| Compound | Symmetry | Case | Functional | Remark | Result |
|---|---|---|---|---|---|
| TiRuFeGe | F-43m | +3% uniaxial strain along [001], other dimensions held | HSE06 | - | calculated E$_g$^dir 1.361 eV; E(ε) − E(0) 14.42 meV atom⁻¹; uniaxial stress σ (positive in tension) 11.61 GPa |
| SrAl$_2$Te$_4$ | I422, #97 | - | TASK | - | calculated band gap 2.9 eV |
| KRuF$_6$ | P312, #149 | - | GGA-PBEsol | doubtful | effective mass of electrons 7.20 m₀ |
| L10 AuCu | P4/mmm, #123 | - | HISS+SOC | - | calculated band gap 0.0 eV |
| NaSrP | P$\bar{6}$2m, #189 | - | GGA-PBEsol | - | C$_{13}$ 21.55 GPa; C$_{33}$ 89.41 GPa; C$_{44}$ 33.15 GPa; ν$_{VRH}$ 0.199; longitudinal sound speed in the polycrystalline material 5.073 km s⁻¹; polycrystalline shear wave velocity 3.110 km s⁻¹ |
| GaAl2BSb4 | Pm | - | GGA-PBEsol | - | polycrystalline shear wave velocity 2.671 km s⁻¹; Debye temperature from elastic wave velocities 298.8 K |
| La2YCuO6 | P2/m | - | MS-PBEl | doubtful | effective mass of electrons 1.94 m₀ |
| La$_2$AgAuIn$_2$Ga$_4$ | C2, #5 | biaxial ε$_∥$ = +1.6%, (001) plane | HSE06 | - | calculated band gap 0.0 eV |
| HfMnCoGe | F-43m | - | GAM | - | min. optical phonon freq. at Γ (imag. as negative) 198.1 cm⁻¹ |
| SrPtCu$_4$ | P$\bar{6}$m2, #187 | - | GGA-PBEsol | - | bulk elastic modulus 114 GPa |
| Ba2SrCaTe4 | P2/m | - | GGA-PBEsol | - | volume 38 Å3/atom |
| Ga$_2$Al$_3$P$_3$As$_2$ | R3m, #160 | biaxial ε$_∥$ = -0.5%, (0001) plane | r2SCAN+rVV10 | - | E(ε) − E(0) 0.645 meV atom⁻¹; mean biaxial stress (tension positive) -0.982 GPa |